Computed values

[r²SCAN] Se-substituted N dangling bond (two Al and one Ga back-bond) near the interface of Si3N4 grown on the polar faces of Al0.25Ga0.75N, 1.0 Å into the Al0.25Ga0.75N from its (000-1) nitrogen-face interface with Si3N4 (interface 2) (remark: one site in one model; shallow levels aren't counted; the carrier is trapped on other atoms nearby; its depth differs with its charge): stable charge state at the VBM of Al0.25Ga0.75N = 2 e, q (EF at Al0.25Ga0.75N CBM) = 0.00 e